crystal  symmetry  method  BSE core-exciton binding energy of the first Cl K-edge peak [eV]
rhombohedral NH4ClO3  R3m  BSE on r2SCAN  5.2